DFT results

DFT (PBEsol) predicts that cubic TiCo (Pm3̄m) has an electronic density of states near the Fermi level (within about 0.4 eV) of 1.144 states/eV per atom, a spin polarization around the Fermi energy of 12.13 % and a maximum local spin moment of 0.750 μB.
OFR2 predicts that tetragonal Ta₂Ti₂WRu₃ (P4mm) (2 + 2 superlattice) has an electronic density of states near the Fermi level (within about 0.4 eV) of 0.551 states/eV per atom.
DFT (PBEsol) gives tetragonal Cu₂AuGaS₄ (I4̄2m) an electronic density of states near the Fermi level (within about 0.4 eV) of 0.558 states/eV per atom.
revTPSS predicts that tetragonal PbSeS (P4/mbm) (1 + 1 superlattice) has an electronic density of states near the Fermi level (within about 0.4 eV) of 0.062 states/eV per atom.
DFT (PBEsol) predicts that orthorhombic ScNiAl₂ (Cmcm) has an electronic density of states near the Fermi level (within about 0.4 eV) of 0.450 states/eV per atom.
DFT (PBEsol) predicts that tetragonal Ti₄Fe₂IrRh (P4/mmm) (1 + 1 superlattice) has an electronic density of states near the Fermi level (within about 0.4 eV) of 0.812 states/eV per atom, a spin polarization around the Fermi energy of 32.11 %, a maximum local spin moment of 1.105 μB, a MAE (positive for easy axis) of -0.004 meV/atom, a magnetocrystalline anisotropy constant K (K > 0 for an easy axis) of -0.043 MJ/m³ and an atomic orbital magnetic moment (most magnetic element) of 0.008 μB.
vdW-DF2 gives tetragonal V₅Cu (P4/mmm) an electronic density of states near the Fermi level (within about 0.4 eV) of 1.303 states/eV per atom.
GFN1-xTB (tight binding) gives NbWS4 (R-3m) (2 + 2 superlattice) an electronic density of states near the Fermi level (within about 0.4 eV) of 0.674 states/eV per atom.